First-principles data

## aqueous cleavage of the B-O bond of B(OH)2-OSi(OH)3 (a cluster model of borosilicate glass) by two HF, associative reaction path, 1 M etchant as a preformed complex, 3 added explicit waters
ωB97M-V/SMD//B3LYP-D4 results
remark: this method missed its lab check; the change with temperature is unreliable
ΔG‡(80 °C, largest rise from reactants or any earlier minimum): 58.8 kJ/mol
common logarithm of the transition-state theory (TST) rate per bond per second with 1 molar pre-associated etchant at 80 °C: 4.2

## Si(100)-2×1 surface with one NH₂ and one H per dimer and all NH₂ groups aligned on one side of the row, reaction N-H* + MgCp2 → N-Mg(C5H5)* + CpH (first ligand exchange), slab area 1.18 nm² per cell
HSE06-D3(BJ)//r²SCAN+rVV10 results
remark: its k-points omit Γ, so the gap may be too wide
E_LUMO of the reacted slab vs. vacuum (any gas-phase product removed): -3.23 eV

## reaction Ru(PhEt)(chd)(g) + 2 H2(g) → Ru(s) + C6H6(g) + 4 C2H4(g), PhEt: ethylbenzene, chd: 1,3-cyclohexadiene
rev-vdW-DF2 results
remark: this method missed its lab check, putting depositions too far uphill
reaction energy (electronic): 0.93 eV
reaction free energy at 200 °C with each gas at 1 bar: -0.97 eV
reaction free energy at 300 °C with each gas at 1 bar: -1.38 eV
reaction free energy at 400 °C with each gas at 1 bar: -1.78 eV

## polar orthorhombic (Pca21) HfO2 with Be on 3.12% of the cation sites and compensating vacancies on 1.56% of the O sites, stress-free, one quasi-random Hf31BeO63 cell
r²SCAN+rVV10 results
volume per cation: 33.13 Å^3
mean displacement of the anions along the polar axis from the cubic fluorite positions: 0.267 Å

## pristine NiAl(110), N atom (bonded to 2 C and Si) of intact adsorbed SiH2(NMe2)2, adsorbate coverage of 1.08 per nm²
r²SCAN ΔSCF on r²SCAN+rVV10 geometries results
remark: not checked against measurements
initial-state part of the N 1s shift (relative to N bonded to 2 C and Si in gaseous SiH2(NMe2)2, after adding the adsorbate-free surface's work function): 1.89 eV

## amorphous SiO2 with 4.1 OH per nm², W atom (in C8H18N2W; bonded to 2 N, and to 2 O of the surface) of the adsorbed product of the step O-H* + O-W(NtBu)2(NMe2)* → (O)2W(NtBu)2* + HNMe2 (earlier: W(NtBu)2(NMe2)2 binds at O-H and loses NMe2 as HNMe2), coverage 0.69 per nm²
HSE06 ΔSCF on r²SCAN+rVV10 geometries results
remark: not checked against measurements; one small patch, and a learned potential made the glass; the surface is metastable, as it has a lower form; the product may have lower forms; less sure for a transition metal in a compound
core-level W 4f7/2 binding-energy shift (relative to W bonded to 4 N in gaseous W(NtBu)2(NMe2)2): 1.46 eV

## InGaZnO₄ (amorphous, low density, 4.75 g/cm³), O atom (bonded to 1 Ga and 2 Zn at 1.86 to 1.96 Å), no defects, quench #2
HSE06 on r²SCAN geometries results
remark: such values missed their lab check; a learned potential made the glass
nuclear quadrupole coupling constant C_Q of ¹⁷O: 4.60 MHz

## hydroxylated monoclinic HfO₂(1̄11) surface (2.3 terminal OH/nm², 2.3 bridging OH/nm²), N atom (bonded to 2 C and Hf, and to Hf of the surface; one of 2 alike) of intact adsorbed Hf(NEtMe)4, adsorbate coverage of 0.76 per nm²
PBEsol ΔSCF on r²SCAN+rVV10 geometries results
remark: not checked against measurements
N 1s CLS (reference: N bound to 2 C and 1 Hf in gas-phase TEMAHf): -0.13 eV

## the aqueous half-reaction [SnCl(OH)4(H2O)]⁻ + 2 H⁺ + 2 e⁻ ⇌ [SnCl(OH)2]⁻ + 3 H2O
PBE0-D3(BJ)/SMD//B3LYP-D4 with no outer waters results
remark: the same calculation in ωB97M-V/SMD missed its lab check; the method's mean absolute error on like measurements is 0.38 V
standard reduction potential vs. SHE: 0.39 V

## the aqueous reaction SiF3(CH3) + H3PO4 → CH4 + SiF3(OP(O)(OH)2), undissociated molecules at 1 mol/L in pure water, no explicit solvent
r²SCAN-D4/SMD//B3LYP-D4 results
remark: checked against only a few measurements
ΔrG(25 °C): -61.7 kJ/mol

## polar orthorhombic (Pca21) ZrO2 with Ti on 6.25% of the cation sites, (111) film at +1% biaxial strain, one quasi-random Zr30Ti2O64 cell, uniform polarization reversal with the polar and spacer layers swapping roles
HSE06 on r²SCAN+rVV10 geometries results
remark: not checked against measurements
polarization switching barrier: 29.1 meV per formula unit

## dissociation of adsorbed AlH₂ into adsorbed AlH and H on W(110)
harmonic transition-state theory on optB88-vdW//rev-vdW-DF2 results
remark: the same calculation in rev-vdW-DF2 missed its lab check on barriers
log10(k1/s⁻¹), forward step, T = 200 °C: 12.3
log10(k1/s⁻¹), forward step, T = 300 °C: 12.5
log10(k1/s⁻¹), forward step, T = 400 °C: 12.6
log10 of the backward rate constant in site⁻¹ s⁻¹ at 300 °C and unit coverages: 11.7

## yttrium-doped wurtzite GaN (33.3% of cation sites), 0 GPa, one Ga₃₂Y₁₆N₄₈ quasirandom supercell, spatially uniform +P to −P switching through P6_3/mmc
r2SCAN meta-GGA results
remark: the same calculation in r2SCAN+rVV10 missed its lab check; real films switch at far lower fields
Ec (intrinsic, max. path slope, forward): 22.5 MV/cm
intrinsic switching field from the maximum slope of the energy path, backward: 23.3 MV/cm

## bare Mo(110) surface, reaction TiCl2* → TiCl* + Cl* (further dissociation; following TiCl4 → TiCl3* + Cl* and then TiCl3* → TiCl2* + Cl*; the grafted Ti is bonded to four Mo of the surface), periodic surface cell, 1.12 nm²
r²SCAN+rVV10 results
ΔE_ZPE for the forward barrier, measured from the beginning of the path: -0.01 eV

## polar orthorhombic Hf₀.₅Zr₀.₅O₂ with Ge substituting for 18.8% of the cations, zero stress, one Hf₁₃Zr₁₃Ge₆O₆₄ SQS supercell, best unconstrained minimum-energy path found for switching 32 f.u.
HSE06 on r²SCAN+rVV10 geometries results
remark: the polar phase is strongly distorted
theoretical band gap (at the transition state): 4.99 eV

## acidic Si-O hydrolysis of Si(OH)₃-OZr(OH)₃ (Zr silicate cluster) with H₃O⁺(aq), 3 added explicit waters, c(etchant) = 1 mol/L, along the associative path
r²SCAN-D4/SMD//B3LYP-D4 results
remark: this method missed its lab check; includes the metal's uptake of water; the metal may hold too few waters; forms with a further bridge, which can be much lower, were left out
relative Gibbs energy of the pre-reactive complex (25 °C, separated reactants as zero): -52.5 kJ/mol
ΔG‡(TS1) vs. separated reactants (Si–O formation, 25 °C): 21.0 kJ/mol
free-energy difference at 25 °C (first intermediate, an adduct, minus separated reactants): 10.9 kJ/mol
second-intermediate free energy referenced to the free reactants (adduct, 25 °C): -0.1 kJ/mol
Gibbs free energy of TS3 (Si-O bond cleavage) relative to the separated reactants at 25 °C: 16.0 kJ/mol
G_rel of the product complex (25 °C, reference: infinitely separated reactants): -33.4 kJ/mol